DFT results

r2SCAN predicts that ζ′-Au₅Sn (remark: doubtful: the k-mesh, or the interpolation on it, may be too coarse) has an electronic density of states near the Fermi level (within about 0.2 eV) of 0.266 states/eV per atom.
PBEsol gives NaInAs (C2/m) an electronic density of states near the Fermi level (within about 0.2 eV) of 0.107 states/eV per atom.
optB86b-vdW predicts that ordered HfS₁.₅Se₀.₅ (Fmm2) (at 12 GPa) has an electronic density of states near the Fermi level (within about 0.2 eV) of 0.427 states/eV per atom.
r2SCAN gives NiTaF₆ (Fm3̄m) (lattice parameters set to PdTaF₆ values) an electronic density of states near the Fermi level (within about 0.2 eV) of 1.605 states/eV per atom, a degree of spin polarisation around EF of -69.90 % and a highest spin moment of any atom of 1.081 μ_B.
LDA predicts that Hf3NiN (Cmcm) has an electronic density of states near the Fermi level (within about 0.2 eV) of 0.451 states/eV per atom.
r2SCAN gives Ba₃CoC₄ (C2/m) an electronic density of states near the Fermi level (within about 0.2 eV) of 0.391 states/eV per atom, a shear modulus (VRH average) of 15.47 GPa, a VRH-averaged elastic modulus E of 41.76 GPa, a Poisson's ratio (Voigt–Reuss–Hill average) of 0.350, a vL (polycrystal) of 3.608 km/s and an aggregate shear-wave velocity VS of 1.732 km/s.
rev-vdW-DF2 gives Ta2Mo3 (C2/m) an electronic density of states near the Fermi level (within about 0.2 eV) of 0.555 states/eV per atom.
r2SCAN predicts that WCo3 (P-6m2) has an electronic density of states near the Fermi level (within about 0.2 eV) of 0.936 states/eV per atom, a mean Fermi speed of 3.112 10⁵ m/s, a degree of spin polarisation around EF of -50.91 % and a highest spin moment of any atom of 1.967 μ_B.
LDA+SOC predicts that Sc₃BiN (Pm3̄m) has an electronic density of states near the Fermi level (within about 0.2 eV) of 0.859 states/eV per atom.
LDA predicts that Ba₃Ag₃AuIn₂ (Cm) has an electronic density of states near the Fermi level (within about 0.2 eV) of 0.665 states/eV per atom.
LDA predicts that CsCl-type PtAl has an electronic density of states near the Fermi level (within about 0.2 eV) of 0.338 states/eV per atom and a mean Fermi speed of 9.399 10⁵ m/s.
LDA gives Sn3S4Te2 (P3m1) (on the lattice of Mo3S4Te2) an electronic density of states near the Fermi level (within about 0.2 eV) of 0.359 states/eV per atom.
r2SCAN+SOC gives YCu (Cmcm) an electronic density of states near the Fermi level (within about 0.2 eV) of 0.776 states/eV per atom and a mean Fermi speed of 3.406 10⁵ m/s.
rev-vdW-DF2 predicts that SnSi₄C₃Ge₂ (Imm2) has an electronic density of states near the Fermi level (within about 0.2 eV) of 0.173 states/eV per atom.
HISS gives ordered Sc₂S₀.₅Te₂.₅ (C2/m) an electronic density of states near the Fermi level (within about 0.2 eV) of 0.098 states/eV per atom.
r2SCAN gives BaAu3Cu2 (P6/mmm) (on the lattice of BaPt3Cu2) an electronic density of states near the Fermi level (within about 0.2 eV) of 0.403 states/eV per atom, a shear modulus (VRH average) of 42.10 GPa, a VRH-averaged elastic modulus E of 115.5 GPa, an elastic modulus C11 of 196.7 GPa, an elastic modulus C12 of 121.5 GPa and an elastic modulus C13 of 122.2 GPa.